Simulation summary

compound  space group  system  method  manganese Bader net charge at the nearest site to the fault plane [e]  nearest-neighbour distance of Mn at the site closest to the fault plane [angstrom]  Q_Bader(Mn), far from the fault [e]  distance between Mn and its closest neighboring atom, far from the fault [angstrom]  ΔV_rel at a site remote from the fault plane [Å³]
ZrN  Fm-3m  Mn on Zr's site at the coherent twin boundary through the cations on (111)  DFT-r2SCAN  1.06  2.374  1.27  2.297  -2.0